Simulation summary

## HfZrTi2Si4Ge4 (P2)
PBEsol results
formation energy: -0.57 eV per atom

## TiVSi$_{2}$ (#65)
PET-OMat-S (machine-learned potential) results
formation energy: -0.40 eV per atom

## Pb6SeTe5 (P-3m1)
r2SCAN results
formation energy: -0.54 eV per atom

## Y$_{2}$ScInN$_{4}$ (#8)
optB88-vdW results
remark: doubtful: it includes the strain energy of another functional's geometry
formation energy: -1.68 eV per atom